Calculated properties

According to DFT-PBEsol, CoAl [Pm-3m] (biaxial tension, ε_xx = ε_yy, σ_zz = 0, z ⊥ (111)) has an average in-plane true stress at 12% biaxial strain of 31.4 GPa, an average in-plane true stress at 14% biaxial strain of 33.3 GPa, an average in-plane true stress at 16% biaxial strain of 34.5 GPa, an average in-plane true stress at 18% biaxial strain of 35.2 GPa, an average in-plane true stress at 20% biaxial strain of 35.4 GPa and an average in-plane true stress at 22% biaxial strain of 35.2 GPa.
According to LAK on r2SCAN geometries, a Zn atom (bonded to 4 O; 3.81 Å from the defect) at an O vacancy with one H 2.2 Å away (charge -1; as H on metal; the missing O was bonded to 2 Ga and 1 Zn; the metals nearest to the vacant site are Ga at 1.6 Å, Ga at 1.7 Å, Zn at 2.4 Å, Ga at 3.0 Å and Ga at 3.1 Å) in amorphous ternary oxide containing gallium and zinc in a mole ratio of 5 to 1 (remark: such values missed their lab check; a learned potential made the glass; metals trap two of the electrons) has a nuclear quadrupole coupling constant C_Q of ⁶⁷Zn of 33.4 MHz.
According to RPBE//rev-vdW-DF2, the reaction Hf(N(CH3)2)(NH2)(Cp)* → Hf(N(CH3)2)(Cp)* + NH2* on Hf/N-terminated HfN(100) (remark: this method puts whole depositions too far uphill) has a ΔE of reaction with adsorbates at infinite separation of 0.50 eV.
According to DFT-r2SCAN, a W_Hf-Y_Hf pair in HfZrO4 [Pc] (ordered phase of the alloy, minimum-energy defect configuration at each q) (remark: not checked against measurements) has a relaxation volume of the defect with charge 0 of 3.1 Å³.
According to LAK on r2SCAN geometries, an H that isn't a hydroxyl's at an O vacancy holding one H (charge 0; with one electron trapped on metals) in amorphous In-Ga-Zn-O (In:Ga:Zn = 1:2:1) (remark: not checked against measurements; a learned potential made the glass; such forms are almost never the stable ones; some sites may ionize in a larger cell; some sites have a separate and much higher structure than the next lower charge's) has an isotropic ¹H hyperfine coupling, mean over the 3 sites where it's bonded to 1 In and 1 Zn of 47 MHz.
At the PBEsol on HSE06 geometries level, a C_O-Zn_Al pair in alpha-Al2O3 (charge 0, spin 1/2, about C1 symmetry, nucleus: Al with 5 O at 1.80 to 2.03 Å and 1 C at 2.00 Å, 2.0 Å from the atom with the most spin) (remark: this charge is never the stable one; the sign means little, as η is near 1) shows an e²qQ/h of ²⁷Al of 6.37 MHz.
At the ωB97M-V/SMD//B3LYP-D4 level, In-P bond breaking by HF(aq) in InP modeled as an In(OH)2(H2O)-PH2 cluster (4 additional explicit water molecules, 1 M etchant, pathway in which the metal first binds the incoming group) (remark: this method missed its lab check; the change with temperature is unreliable; the metal has fewer neighbors than in many solids, so may react far more easily than its film; the metal may hold too few waters; ωB97M-V's barriers on metals are below measured ones) shows a Gibbs energy of activation at 80 °C taken as the largest increase from the reactants or any preceding minimum on or off the reaction path of 83.7 kJ mol⁻¹ and a decadic logarithm of the Eyring–Polanyi rate per bond in s⁻¹ at 80 °C with etchant at 1 mol dm⁻³ of 0.5.
At the DFT-r2SCAN level, the recoil ejection of SiF from the surface of Si(111), with one Cl on each top Si atom, then modified (Cl replaced by F: 0.9 per nm²) (kick along the outward normal to the group SiF as a whole, which has 3 Si-Si bonds to the surface and whose Si lies 2.07 Å below the highest atom, 1.15 nm² cell at 0 K) (remark: Bader's method divides the host's own bonds unreliably) shows a Bader partial charge on the recoil silicon atom before it is kicked of 0.77 e and a mean Bader charge on the bonded Si neighbors before the kick of 0.08 e.
At the HISS level, the N-decorated V_O near the interface between the (001) face of monoclinic HfO2 and amorphous SiO2 (defect depth 0.5 Å from interface 2, host m-HfO2) (remark: one site in one model; not checked against measurements) shows an E_bind of N (isolated-atom reference, positive = stable against loss of the atom), same charge 0 with and without the atom of 5.95 eV, an E_bind of N (isolated-atom reference, positive = stable against loss of the atom), same charge -1 with and without the atom of 9.02 eV and a binding energy (positive if bound) relative to a free N atom (Fermi level at the CBM of monoclinic HfO2) of 9.00 eV.
At the LAK with a full core hole on r2SCAN geometries level, a hydroxyl's O at interstitial H (charge +1) in amorphous ternary oxide containing indium and gallium in a mole ratio of 1 to 1 (remark: such values missed their lab check; a learned potential made the glass; some sites include a lasting rearrangement of the glass) shows a mean of 32 site-resolved O K-edge NEXAFS onsets (threshold of 0.25 Mb, spectra broadened by 1 eV and calibrated to the experimental peak of ZnO) of 533.45 eV, an O K-edge XANES onset energy (minimum across 32 sites, 0.25 Mb cross-section criterion, 1 eV broadening, energy scale aligned with the measured ZnO peak) of 532.39 eV, a 32-site maximum of the O K-shell photoabsorption threshold E_th (0.25 Mb crossing, 1 eV smearing, calibrated to the experimental ZnO peak position) of 534.33 eV, a 1σ dispersion in the onset position of the oxygen K absorption edge over 32 sites of 0.41 eV, a mean O K-edge absorption onset over the 5 sites bonded to 2 In (cross-section threshold 0.25 Mb, 1 eV broadening, calibrated to the measured ZnO peak) of 533.03 eV and a mean O K-edge onset energy of the 9 sites coordinated by 2 In and 1 Ga (at a cross section of 0.25 Mb, 1 eV broadening, aligned to the experimental ZnO peak) of 533.67 eV.
At the PBEsol on HSE06 geometries level, an Ag_Zn-N_O pair in wurtzite ZnO (charge +3, spin 1/2, about Cs symmetry, nucleus: O with 3 Zn at 1.93 to 2.02 Å and 1 Ag at 2.00 Å, 3.11 Å from the atom with the most spin, mean of 2 alike) shows an isotropic ¹⁷O HFCC of -3.81 MHz, a ¹⁷O dipolar hyperfine coupling T (A∥ = a_iso + 2T) of 1.77 MHz, a quadrupolar coupling constant χ of oxygen-17 of -2.54 MHz and an atomic spin population (Voronoi partitioning) of -0.011 electrons.
At the TASK on r2SCAN geometries level, P6_3mc ZnO with a substitutional Y_Zn concentration of 5.9×10²⁰ cm⁻³ (1.39% of Zn sites) (periodically repeated neutral dopants, lattice constants fixed at the undoped r2SCAN values, no SOC) (remark: not checked against measurements) shows a doped-to-undoped band velocity ratio at the Fermi surface, corrected for supercell band folding of 1, a spectral weight of the band crossing E_F after unfolding of 98 %, an yttrium admixture in the band at the Fermi energy of 0.7 % and a replaced-atom character of the undoped band at the Fermi surface of 0.7 %.
At the r2SCAN+rVV10 level, the short-circuited Ru/wz-AlN/Ru heterostructure with all layers (0001)-oriented (8 cation planes thick, hcp Ru strained to fit the film, abrupt single-domain model, with 2/3 N added for each outermost cation at its top interface, polarized toward the top interface, planes counted from the interface that the polarization points away from) (remark: not checked against measurements) shows an average cation Bader charge in cation layer 1 of 2.39 e, an average cation Bader charge in cation layer 2 of 2.40 e, an average cation Bader charge in cation layer 3 of 2.40 e, an average cation Bader charge in cation layer 4 of 2.40 e, an average cation Bader charge in cation layer 5 of 2.40 e and an average cation Bader charge in cation layer 6 of 2.40 e.
According to rev-vdW-DF2 with HSE06 band edges, a C_P center in Ga3AlP4 [P-43m] (chemically ordered alloy, elemental reservoirs (Δμ_i = 0 for all species)) (remark: not checked against measurements) has a ΔH_f (E_F = E_VBM + E_g/2) of 1.90 eV and a favoured charge state with the Fermi energy at the middle of the band gap of -1 e.
According to DFT-HSE06, Ir on Ga's site in zinc-blende GaP [F-43m] (in its lowest form at each charge) (remark: the spin is unsure; not checked against measurements) has a relaxation volume of the defect with charge 0 of -5.4 Å³, a min. slope of formation energy vs. (001) biaxial tensile strain across orientational variants of the defect, charge 0 of -47 meV/%, an upper bound over defect orientations of the formation energy change per unit tensile biaxial strain in the (001) plane, defect charge 0 of 74 meV/%, a strain derivative of the defect formation energy for uniaxial stress along [110] (tensile strain positive), charge state 0, minimum over defect orientations of -91 meV/% and a dE_f/dε for uniaxial stress ∥ [110] (ε > 0 in tension, q = 0, max. over orientations) of 46 meV/%.
At the DFT-r2SCAN level, an In atom (bonded to 6 O; 3.93 Å from the defect) at an O vacancy (charge +2; the missing O was bonded to 2 Ga and 2 Zn; nearest metals Ga at 2.1 Å, Zn at 2.2 Å, Zn at 2.3 Å, Ga at 2.4 Å and In at 3.4 Å) in amorphous InGaZnO4 quenched at 3 K/ps (remark: such values missed their lab check, which had only other elements; a learned potential made the glass) shows a ¹¹⁵In C_Q of -148 MHz and a quadrupole asymmetry parameter η of 0.67.